First-principles data

KSbP2S6 [P21, #4] by r²SCAN -> energy given off on taking up O2 5.80 eV per molecule, mass that the first step takes up as O2 3.9 %